Computed values

At the G0W0@ωB97X-D3(BJ)//ωB97X-D3(BJ) level, gaseous S2F10 (name: disulfur decafluoride) shows an ionisation energy of occupied level 1, counted from the highest, degenerate levels grouped of 13.5 eV, an ionisation energy of occupied level 2, counted from the highest, degenerate levels grouped of 15.7 eV, an ionisation energy of occupied level 3, counted from the highest, degenerate levels grouped of 16.4 eV, an ionisation energy of occupied level 4, counted from the highest, degenerate levels grouped of 16.9 eV, an ionisation energy of occupied level 5, counted from the highest, degenerate levels grouped of 18.0 eV and an ionisation energy of occupied level 6, counted from the highest, degenerate levels grouped of 18.4 eV. According to G0W0@ωB97X-D3(BJ)//ωB97X-D3(BJ), gaseous CHF2 (name: difluoromethyl radical) (remark: not checked against measurements) has an ionisation energy of occupied level 1, counted from the highest, degenerate levels grouped of 10.1 eV, an ionisation energy of occupied level 2, counted from the highest, degenerate levels grouped of 15.4 eV, an ionisation energy of occupied level 3, counted from the highest, degenerate levels grouped of 15.8 eV, an ionisation energy of occupied level 4, counted from the highest, degenerate levels grouped of 16.0 eV, an ionisation energy of occupied level 5, counted from the highest, degenerate levels grouped of 16.8 eV and an ionisation energy of occupied level 6, counted from the highest, degenerate levels grouped of 17.7 eV. At the G0W0@ωB97X-D3(BJ)//ωB97X-D3(BJ) level, gaseous EtCOOH (name: propionic acid) shows an ionisation energy of occupied level 1, counted from the highest, degenerate levels grouped of 10.9 eV, an ionisation energy of occupied level 2, counted from the highest, degenerate levels grouped of 12.2 eV, an ionisation energy of occupied level 3, counted from the highest, degenerate levels grouped of 13.1 eV, an ionisation energy of occupied level 4, counted from the highest, degenerate levels grouped of 13.6 eV, an ionisation energy of occupied level 5, counted from the highest, degenerate levels grouped of 14.9 eV and an ionisation energy of occupied level 6, counted from the highest, degenerate levels grouped of 15.0 eV. At the G0W0@ωB97X-D3(BJ)//ωB97X-D3(BJ) level, gaseous MoMe2 (name: dimethylmolybdenum) (remark: not checked against measurements) shows an ionisation energy of occupied level 1, counted from the highest, degenerate levels grouped of 7.6 eV, an ionisation energy of occupied level 2, counted from the highest, degenerate levels grouped of 7.9 eV, an ionisation energy of occupied level 3, counted from the highest, degenerate levels grouped of 8.2 eV, an ionisation energy of occupied level 4, counted from the highest, degenerate levels grouped of 9.5 eV, an ionisation energy of occupied level 5, counted from the highest, degenerate levels grouped of 9.8 eV and an ionisation energy of occupied level 6, counted from the highest, degenerate levels grouped of 9.9 eV. According to G0W0@ωB97X-D3(BJ)//ωB97X-D3(BJ), gaseous Ru(OH)2 (name: dihydroxoruthenium) (remark: not checked against measurements) has an ionisation energy of occupied level 1, counted from the highest, degenerate levels grouped of 9.0 eV, an ionisation energy of occupied level 2, counted from the highest, degenerate levels grouped of 9.2 eV, an ionisation energy of occupied level 3, counted from the highest, degenerate levels grouped of 9.7 eV, an ionisation energy of occupied level 4, counted from the highest, degenerate levels grouped of 10.8 eV, an ionisation energy of occupied level 5, counted from the highest, degenerate levels grouped of 11.1 eV and an ionisation energy of occupied level 6, counted from the highest, degenerate levels grouped of 11.2 eV. At the G0W0@ωB97X-D3(BJ)//ωB97X-D3(BJ) level, gaseous IrCl3(OH) (name: trichloro(hydroxo)iridium) (remark: not checked against measurements) shows an ionisation energy of occupied level 1, counted from the highest, degenerate levels grouped of 10.7 eV, an ionisation energy of occupied level 2, counted from the highest, degenerate levels grouped of 11.0 eV, an ionisation energy of occupied level 3, counted from the highest, degenerate levels grouped of 11.0 eV, an ionisation energy of occupied level 4, counted from the highest, degenerate levels grouped of 11.0 eV, an ionisation energy of occupied level 5, counted from the highest, degenerate levels grouped of 11.3 eV and an ionisation energy of occupied level 6, counted from the highest, degenerate levels grouped of 11.6 eV. At the G0W0@ωB97X-D3(BJ)//ωB97X-D3(BJ) level, gaseous GeH2(NMe3) (name: dihydrido(trimethylamine)germanium) shows an ionisation energy of occupied level 1, counted from the highest, degenerate levels grouped of 7.6 eV, an ionisation energy of occupied level 2, counted from the highest, degenerate levels grouped of 10.2 eV, an ionisation energy of occupied level 3, counted from the highest, degenerate levels grouped of 10.9 eV, an ionisation energy of occupied level 4, counted from the highest, degenerate levels grouped of 13.8 eV, an ionisation energy of occupied level 5, counted from the highest, degenerate levels grouped of 14.1 eV and an ionisation energy of occupied level 6, counted from the highest, degenerate levels grouped of 15.0 eV. At the G0W0@ωB97X-D3(BJ)//ωB97X-D3(BJ) level, gaseous BCl2(O2CH) (name: dichloro(formato)borane) shows an ionisation energy of occupied level 1, counted from the highest, degenerate levels grouped of 11.9 eV, an ionisation energy of occupied level 2, counted from the highest, degenerate levels grouped of 12.1 eV, an ionisation energy of occupied level 3, counted from the highest, degenerate levels grouped of 12.5 eV, an ionisation energy of occupied level 4, counted from the highest, degenerate levels grouped of 12.8 eV, an ionisation energy of occupied level 5, counted from the highest, degenerate levels grouped of 13.1 eV and an ionisation energy of occupied level 6, counted from the highest, degenerate levels grouped of 13.8 eV. At the G0W0@ωB97X-D3(BJ)//ωB97X-D3(BJ) level, gaseous V(O)Me (name: methyloxovanadium) (remark: not checked against measurements) shows an ionisation energy of occupied level 1, counted from the highest, degenerate levels grouped of 8.1 eV, an ionisation energy of occupied level 2, counted from the highest, degenerate levels grouped of 8.5 eV, an ionisation energy of occupied level 3, counted from the highest, degenerate levels grouped of 9.4 eV, an ionisation energy of occupied level 4, counted from the highest, degenerate levels grouped of 9.6 eV, an ionisation energy of occupied level 5, counted from the highest, degenerate levels grouped of 11.9 eV and an ionisation energy of occupied level 6, counted from the highest, degenerate levels grouped of 12.0 eV. According to G0W0@ωB97X-D3(BJ)//ωB97X-D3(BJ), gaseous ZrCpH (name: (cyclopentadienyl)hydridozirconium) (remark: not checked against measurements) has an ionisation energy of occupied level 1, counted from the highest, degenerate levels grouped of 6.2 eV, an ionisation energy of occupied level 2, counted from the highest, degenerate levels grouped of 6.6 eV, an ionisation energy of occupied level 3, counted from the highest, degenerate levels grouped of 9.1 eV, an ionisation energy of occupied level 4, counted from the highest, degenerate levels grouped of 9.2 eV, an ionisation energy of occupied level 5, counted from the highest, degenerate levels grouped of 9.4 eV and an ionisation energy of occupied level 6, counted from the highest, degenerate levels grouped of 9.6 eV. According to G0W0@ωB97X-D3(BJ)//ωB97X-D3(BJ), gaseous ZnMe(NiPr2) (name: (diisopropylamido)(methyl)zinc) has an ionisation energy of occupied level 1, counted from the highest, degenerate levels grouped of 7.5 eV. At the G0W0@ωB97X-D3(BJ)//ωB97X-D3(BJ) level, gaseous borazine shows an ionisation energy of occupied level 1, counted from the highest, degenerate levels grouped of 10.5 eV, an ionisation energy of occupied level 2, counted from the highest, degenerate levels grouped of 12.1 eV, an ionisation energy of occupied level 3, counted from the highest, degenerate levels grouped of 13.0 eV, an ionisation energy of occupied level 4, counted from the highest, degenerate levels grouped of 14.2 eV, an ionisation energy of occupied level 5, counted from the highest, degenerate levels grouped of 15.2 eV and an ionisation energy of occupied level 6, counted from the highest, degenerate levels grouped of 18.0 eV. According to G0W0@ωB97X-D3(BJ)//ωB97X-D3(BJ), gaseous Zn(tBu)2 (name: bis(tert-butyl)zinc) has an ionisation energy of occupied level 1, counted from the highest, degenerate levels grouped of 8.0 eV. At the G0W0@ωB97X-D3(BJ)//ωB97X-D3(BJ) level, gaseous AsCl2(SH) (name: dichloro(sulfanyl)arsine) shows an ionisation energy of occupied level 1, counted from the highest, degenerate levels grouped of 10.1 eV, an ionisation energy of occupied level 2, counted from the highest, degenerate levels grouped of 10.6 eV, an ionisation energy of occupied level 3, counted from the highest, degenerate levels grouped of 11.6 eV, an ionisation energy of occupied level 4, counted from the highest, degenerate levels grouped of 12.1 eV, an ionisation energy of occupied level 5, counted from the highest, degenerate levels grouped of 13.0 eV and an ionisation energy of occupied level 6, counted from the highest, degenerate levels grouped of 13.8 eV. According to G0W0@ωB97X-D3(BJ)//ωB97X-D3(BJ), gaseous Ru(EtCp)Me(CO)2 (name: dicarbonyl(ethylcyclopentadienyl)(methyl)ruthenium) (remark: not checked against measurements) has an ionisation energy of occupied level 1, counted from the highest, degenerate levels grouped of 8.2 eV, an ionisation energy of occupied level 2, counted from the highest, degenerate levels grouped of 8.2 eV, an ionisation energy of occupied level 3, counted from the highest, degenerate levels grouped of 8.9 eV, an ionisation energy of occupied level 4, counted from the highest, degenerate levels grouped of 9.5 eV, an ionisation energy of occupied level 5, counted from the highest, degenerate levels grouped of 9.9 eV and an ionisation energy of occupied level 6, counted from the highest, degenerate levels grouped of 10.4 eV. According to G0W0@ωB97X-D3(BJ)//ωB97X-D3(BJ), gaseous NiCl2(NMe3) (name: dichloro(trimethylamine)nickel) (remark: not checked against measurements) has an ionisation energy of occupied level 1, counted from the highest, degenerate levels grouped of 10.0 eV, an ionisation energy of occupied level 2, counted from the highest, degenerate levels grouped of 10.0 eV, an ionisation energy of occupied level 3, counted from the highest, degenerate levels grouped of 10.4 eV, an ionisation energy of occupied level 4, counted from the highest, degenerate levels grouped of 10.6 eV, an ionisation energy of occupied level 5, counted from the highest, degenerate levels grouped of 11.0 eV and an ionisation energy of occupied level 6, counted from the highest, degenerate levels grouped of 11.0 eV. At the G0W0@ωB97X-D3(BJ)//ωB97X-D3(BJ) level, gaseous YBr2(NH2) (name: amidodibromoyttrium) (remark: not checked against measurements) shows an ionisation energy of occupied level 1, counted from the highest, degenerate levels grouped of 10.1 eV, an ionisation energy of occupied level 2, counted from the highest, degenerate levels grouped of 10.6 eV, an ionisation energy of occupied level 3, counted from the highest, degenerate levels grouped of 10.8 eV, an ionisation energy of occupied level 4, counted from the highest, degenerate levels grouped of 11.1 eV, an ionisation energy of occupied level 5, counted from the highest, degenerate levels grouped of 11.6 eV and an ionisation energy of occupied level 6, counted from the highest, degenerate levels grouped of 13.0 eV. According to G0W0@ωB97X-D3(BJ)//ωB97X-D3(BJ), gaseous Ga(OEt)2 (name: diethoxogallium) (remark: not checked against measurements) has an ionisation energy of occupied level 1, counted from the highest, degenerate levels grouped of 8.3 eV, an ionisation energy of occupied level 2, counted from the highest, degenerate levels grouped of 10.1 eV, an ionisation energy of occupied level 3, counted from the highest, degenerate levels grouped of 10.3 eV, an ionisation energy of occupied level 4, counted from the highest, degenerate levels grouped of 10.6 eV, an ionisation energy of occupied level 5, counted from the highest, degenerate levels grouped of 10.9 eV and an ionisation energy of occupied level 6, counted from the highest, degenerate levels grouped of 11.1 eV. According to G0W0@ωB97X-D3(BJ)//ωB97X-D3(BJ), gaseous Y(NCO)3 (name: tris(isocyanato)yttrium) (remark: not checked against measurements) has an ionisation energy of occupied level 1, counted from the highest, degenerate levels grouped of 11.0 eV, an ionisation energy of occupied level 2, counted from the highest, degenerate levels grouped of 11.2 eV, an ionisation energy of occupied level 3, counted from the highest, degenerate levels grouped of 15.4 eV, an ionisation energy of occupied level 4, counted from the highest, degenerate levels grouped of 15.7 eV, an ionisation energy of occupied level 5, counted from the highest, degenerate levels grouped of 16.1 eV and an ionisation energy of occupied level 6, counted from the highest, degenerate levels grouped of 17.5 eV. At the G0W0@ωB97X-D3(BJ)//ωB97X-D3(BJ) level, gaseous IrCp(OH2) (name: aqua(cyclopentadienyl)iridium) (remark: not checked against measurements; a ground state's spin is unsure) shows an ionisation energy of occupied level 1, counted from the highest, degenerate levels grouped of 5.8 eV, an ionisation energy of occupied level 2, counted from the highest, degenerate levels grouped of 6.1 eV, an ionisation energy of occupied level 3, counted from the highest, degenerate levels grouped of 6.7 eV, an ionisation energy of occupied level 4, counted from the highest, degenerate levels grouped of 6.9 eV, an ionisation energy of occupied level 5, counted from the highest, degenerate levels grouped of 7.4 eV and an ionisation energy of occupied level 6, counted from the highest, degenerate levels grouped of 7.6 eV. At the G0W0@ωB97X-D3(BJ)//ωB97X-D3(BJ) level, gaseous Fe(dmbd)(CO)3 (name: tricarbonyl(2,3-dimethylbutadiene)iron) (remark: not checked against measurements) shows an ionisation energy of occupied level 1, counted from the highest, degenerate levels grouped of 8.0 eV, an ionisation energy of occupied level 2, counted from the highest, degenerate levels grouped of 8.4 eV, an ionisation energy of occupied level 3, counted from the highest, degenerate levels grouped of 8.6 eV, an ionisation energy of occupied level 4, counted from the highest, degenerate levels grouped of 8.9 eV, an ionisation energy of occupied level 5, counted from the highest, degenerate levels grouped of 9.1 eV and an ionisation energy of occupied level 6, counted from the highest, degenerate levels grouped of 10.9 eV. According to G0W0@ωB97X-D3(BJ)//ωB97X-D3(BJ), gaseous ZnH(hmds) (name: (bis(trimethylsilyl)amido)hydridozinc) has an ionisation energy of occupied level 1, counted from the highest, degenerate levels grouped of 8.9 eV. At the G0W0@ωB97X-D3(BJ)//ωB97X-D3(BJ) level, gaseous TiF2 (name: titanium difluoride) (remark: not checked against measurements) shows an ionisation energy of occupied level 1, counted from the highest, degenerate levels grouped of 7.9 eV, an ionisation energy of occupied level 2, counted from the highest, degenerate levels grouped of 9.4 eV, an ionisation energy of occupied level 3, counted from the highest, degenerate levels grouped of 14.3 eV, an ionisation energy of occupied level 4, counted from the highest, degenerate levels grouped of 14.7 eV, an ionisation energy of occupied level 5, counted from the highest, degenerate levels grouped of 15.6 eV and an ionisation energy of occupied level 6, counted from the highest, degenerate levels grouped of 35.2 eV. According to G0W0@ωB97X-D3(BJ)//ωB97X-D3(BJ), gaseous CuCl(N2) (name: chloro(dinitrogen)copper) (remark: not checked against measurements) has an ionisation energy of occupied level 1, counted from the highest, degenerate levels grouped of 9.9 eV, an ionisation energy of occupied level 2, counted from the highest, degenerate levels grouped of 10.2 eV, an ionisation energy of occupied level 3, counted from the highest, degenerate levels grouped of 11.2 eV, an ionisation energy of occupied level 4, counted from the highest, degenerate levels grouped of 11.7 eV, an ionisation energy of occupied level 5, counted from the highest, degenerate levels grouped of 12.0 eV and an ionisation energy of occupied level 6, counted from the highest, degenerate levels grouped of 17.9 eV.